Task: estimate the DFT-PBE result for SbAlNAs [P3m1] (remark: doubtful).
Answer: density of states N(E) averaged over approximately E_F ± 0.2 eV 0.117 states/eV per atom

Task: estimate the DFT-PBEsol result for L12 NiAu3 [Pm-3m].
Answer: incompressibility 184 GPa

Q: What does DFT-PBE give for a nanosheet of ordered W0.25Mo0.75O3 (-2% in-plane biaxial strain) (remark: doubtful)?
A: The EA is 7.10 eV.

Q: What does DFT-PBE give for ZnCNi3 [Pm-3m] (+1% biaxial strain parallel to (001))?
A: The volume per atom is 10.9 Å3/atom.

Q: What does DFT-PBE give for HfVNb2N4 [P2/m] (-1.6% biaxial strain in the (100) plane)?
A: The density of states N(E) averaged over approximately E_F ± 0.2 eV is 0.529 states/eV per atom, the elastic strain energy is 7.172 meV atom⁻¹ and the mean in-plane stress (negative in compression) is -6.742 GPa.

Task: estimate the DFT-PBEsol result for Ag3Cu3Sn2 [Pm] (biaxially strained by +3% in the (001) plane, cell otherwise fixed) (remark: doubtful).
Answer: elastic strain energy 19.00 meV atom⁻¹

Task: estimate the DFT-r2SCAN result for ZrTa3Nb4N8 [P3m1] (under 12 GPa pressure).
Answer: lattice parameter along the a axis 2.951 Å, lattice parameter c 22.14 Å, density 11.11 g/cm^3, ⟨d_NN⟩ 2.183 Å, minimum first-shell coordination distance d_min of Nb 2.154 Å and d_max from Nb to its first coordination shell 2.206 Å

Q: What does DFT-PBE give for HfVO4 [Cmmm] (+1.5% uniaxial deformation along [001])?
A: The magnetic moment is 0.17 Bohr magnetons per atom.